[HISS] N vacancy near the interface of SiO2 deposited on the polar faces of Al0.25Ga0.75N, 3.9 Å into the Al0.25Ga0.75N from interface 1, the metal face, (0001), of Al0.25Ga0.75N against SiO2, at a site bonded to 2 Al + 2 Ga, Fermi level at the VBM of Al0.25Ga0.75N, against N2 molecules (remark: one site in one model; includes a wider rearrangement of the stack; not converged with the cell's size; an unsure charge correction; not checked against measurements): defect formation energy in charge state +3 = -0.52 eV
[optB88-vdW//rev-vdW-DF2] Al(C2H5) adsorbed on Al/Ru-terminated RuAl(110) (remark: the same calculation in rev-vdW-DF2 missed its lab check): energy of formation from Al(s), CH4(g) and H2(g) = -0.31 eV
[rev-vdW-DF2] CHCHCHCHCHCHO on Rh(100) (remark: this method missed its lab check): E_form (ref. CH4(g), H2O(g), H2(g)) = 4.55 eV
[r2SCAN+rVV10] an O vacancy near the interface of amorphous Al2O3 on SnO(001), 6.1 Å into the amorphous Al2O3 from interface 2, at a site bonded to 3 Al, Fermi level at the VBM of SnO, against O2 molecules (remark: one site in one model; not converged with the cell's size; not checked against measurements): defect formation energy in charge state 0 = 6.44 eV
[HSE06 hybrid DFT] vacant O site near the boundary between non-crystalline La2O3 and non-crystalline SiO2, at a depth of 0.1 Å in amorphous SiO2 from interface 2, with 2 La and 1 Si nearest neighbors, EF = E_VBM of a-La2O3, relative to molecular O2 (remark: one site in one model; a nearby site is lower; a lower state of another sort isn't counted; includes a wider rearrangement of the stack; not converged with the cell's size; not checked against measurements): defect formation energy in charge state +2 = -1.13 eV
[HSE06 hybrid DFT] nitrogen substituting for oxygen near the interface of amorphous SiO2 on amorphous InGaZnO4, 3.0 Å into the amorphous InGaZnO4 from interface 1, at a site bonded to 1 Ga + 1 In + 2 Zn, Fermi level at the VBM of amorphous InGaZnO4, against N2 molecules and O2 molecules (remark: one site in one model; includes a wider rearrangement of the stack; its depth differs with its charge; not checked against measurements): defect formation energy in charge state +1 = 2.34 eV
[RPBE//rev-vdW-DF2] atomic O on O-precovered Mo(321) (13.2 O/nm²), lateral cell area: 1.67 nm² (remark: the same calculation in rev-vdW-DF2 missed its lab check on clean surfaces; the layer rearranges into a lower form than its reference): E_f (vs. H2O(g), H2(g)) = -1.42 eV
[HSE06 hybrid DFT] interstitial H near the interface of amorphous HfO2 on amorphous In2O3, 0.9 Å into the amorphous In2O3 from interface 1, bonded to 1 O at charge +1, bonded to 1 In at charge -1, Fermi level at the VBM of amorphous In2O3, against H2 molecules (remark: one site in one model; its depth differs with its charge; not checked against measurements): defect formation energy in charge state -1 = 3.75 eV